Compound, Symmetry, Case, Method, Remark, Result
single CO2 molecule on pristine free-standing 2D SiO2 (hexagonal bilayer), -, -, RPBE-D3(0) on r2SCAN+rVV10 geometries, "r2SCAN+rVV10 missed its lab check on the few such cases measured; partly strain, at r2SCAN+rVV10's lattice constant", energy relative to the free gas (at the transition state for passing through) 0.95 eV; barrier to pass through the sheet from its physisorption well 1.10 eV; barrier from its well within the opening to the highest point of its way through 0.55 eV
m-HfO2, -, "C interstitial defect, charge +3, spin 1/2, about C1 symmetry, nucleus: Hf with 7 O at 2.03 to 2.23 Å and 1 C at 2.62 Å, 2.62 Å from the atom with the most spin", r2SCAN on HSE06 geometries, this charge is never the stable one, net spin on the atom (in its Voronoi cell) 0.007 electrons
aqueous reaction H2O + Y(OH)2(OY(OH)2(H2O))(H2O) → Y(OH)3(H2O) + Y(OH)3(H2O), -, "solutes in molecular (undissociated) form, 1 M in pure water, implicit solvation only", DLPNO-CCSD(T)/CBS//B3LYP-D4 plus ωB97M-V/SMD solvation, checked against only a few measurements, Gibbs energy of reaction at 25 °C 42.8 kJ/mol
gas-phase reaction ZnCl2(py) → ZnCl2 + pyridine, -, py: pyridine, CCSD(T)//PBE0-D3(BJ), not checked against measurements, bond dissociation enthalpy at 298 K 113.5 kJ/mol
neutral He atom interacting with a neutral Sb atom in vacuum, -, "ΔE = E_pair − ΣE_atom, lowest electronic state identified", scalar-relativistic CCSD(T), not checked against measurements, interaction energy (0.35 Å apart) 615.4 eV; interaction energy (0.4 Å apart) 437.1 eV; interaction energy (0.45 Å apart) 320.0 eV; interaction energy (0.5 Å apart) 241.0 eV; interaction energy (0.6 Å apart) 145.7 eV; interaction energy (0.7 Å apart) 91.85 eV
displacement of 2 H2O from [Zn(H2O)6]²⁺(aq) by C2H6O2(aq) to form [Zn(C2H6O2)(H2O)4]²⁺(aq), -, "ligand, in any protonation state: ethylene glycol", ωB97M-V/SMD//B3LYP-D4 with 12 explicit outer waters, this method missed its lab check; the method's mean absolute error on like measurements is 1.8 log units, log10 of the binding constant at 25 °C 1.2; standard Gibbs energy of reaction at 25 °C -7.0 kJ/mol
fluorinated wurtzite ZnO (10-10) surface with an F coverage of 11.9 nm⁻², -, "reaction Zn(SCH3)* + F* → Zn vacancy + ZnF(SCH3)(g) at a top Zn atom (originally bonded to 4 F and 1 O), 1.34 nm² surface cell", RPBE//r2SCAN+rVV10, "not checked against measurements; the surface is metastable, as it has a lower form", desorption energy of the etch product 1.50 eV
diffusion of Bi along the Σ9 (221)[1-10] symmetric tilt grain boundary of fcc Cu, -, -, RPBE, the same calculation in r2SCAN missed its lab check; may depend on the cell's width, "activation energy including any defect formation (along [11-4]) 1.52 eV; activation energy in the easiest direction minus the bulk's -0.32 eV; activation energy in the easiest direction minus the bulk's, plus the segregation energy -1.30 eV"
the gas-phase dissociative electron attachment e⁻ + CFClBr → CFCl + Br⁻, -, -, r2SCAN-D4//ωB97X-D3(BJ), not checked against measurements, thermochemical threshold energy at 0 K -1.15 eV
single Si-for-Ti substitution 1.3 Å under the Al-terminated (110) face of γ-phase TiAl, -, indices given with respect to the four-atom unit cell, rev-vdW-DF2, this method missed its lab check on pure metals, "substitution energy (Si taken from solid Si, Ti returned to solid Ti) -0.20 eV; segregation energy (from the like site 4.2 Å deep, negative if this site is favored) -0.21 eV"
neutral Ag atom interacting with a neutral I atom in vacuum, -, "head-on approach along the lowest potential curve found, at the stated c.m. energy", scalar-relativistic r2SCAN, not checked against measurements, distance of closest approach (at 1000 eV) 0.726 Å; distance of closest approach (at 3000 eV) 0.524 Å
Mn-for-Si substitution at the β-Si3N4(0001)/Si-terminated CoSi2(111) CSL interface, -, "Γ = 1/0.49 atoms/nm², 4:1 interface supercell, twisted by 0°, Si3N4 lattice strained -1.2% and -1.2%", r²SCAN, "this method missed its lab check; an idealized interface, with no sites tried inside the Si3N4; the fracture surfaces are metastable", Rice-Wang change in the work of separation per solute atom (negative if embrittling) (solute on the CoSi2 fracture surface) -0.43 eV; change in the work of separation per area (solute on the CoSi2 fracture surface) -0.14 J/m²
gas-phase reaction AlH2I → AlHI + H, -, -, ωB97M(2)//PBE0-D3(BJ), not checked against measurements, reaction enthalpy at 298 K 346.5 kJ/mol
monoclinic InGaZnO4, P2/m, "O–H defect pair (O_i–H_i), cation-ordered cell, M = 1 μB at charge +2, M = 0 μB at charge +1, metastable structure in charge state +1", DD-r2SCAN, the pair isn't bound at some charges; such values missed their lab check, vertical emission energy if radiative (electron capture at charge +2) 1.39 eV; vertical photoionization energy (hole release from charge +2) 2.70 eV
hexagonal Rh5B4, P6_3/mmc, -, rev-vdW-DF2, not checked against measurements; has imaginary modes, harmonic free energy of formation at 200 °C -0.389 eV/atom; harmonic free energy of formation at 300 °C -0.394 eV/atom; harmonic free energy of formation at 400 °C -0.399 eV/atom
substitutional S on Ni sites at the NiAl(110)/3C-SiC(111) interface (Si-terminated SiC), -, "solute replacing Ni, d = 0.6 Å from the interface plane, solute density 1/1.16 nm⁻², coincidence cell 10:14, twist 10.9°, ε(SiC) = 1.4%, -0.6%", r²SCAN, "not checked against measurements; an idealized interface, with no sites tried inside the SiC; the solute relaxes over 1 Å off that site", segregation energy from a substitutional site in bulk NiAl (negative if bound) -1.85 eV